Simulation summary

Task: estimate the optB88-vdW on rev-vdW-DF2 geometries result for an ordered monolayer of the thiol C18H38S (R-SH → RS* + ½ H2, R = octadecyl) on bare Au(111) (remark: this kind of calculation missed its lab check; without the metal adatoms that real thiolates bind; without the herringbone reconstruction).
Answer: coverage Γ of lowest E per molecule (tested at 3.92, 4.58 and 5.49) 4.58 molecules/nm²

Q: What does BEEF-vdW on rev-vdW-DF2 geometries give for an ordered monolayer of the thiol C11H22S (R-SH → RS* + ½ H2, R = undec-10-enyl) on bare (111)-oriented copper surface (remark: this kind of calculation missed its lab check; without the metal adatoms that real thiolates bind)?
A: The coverage Γ of lowest E per molecule (tested at 3.64, 4.55 and 5.21) is 4.55 molecules/nm².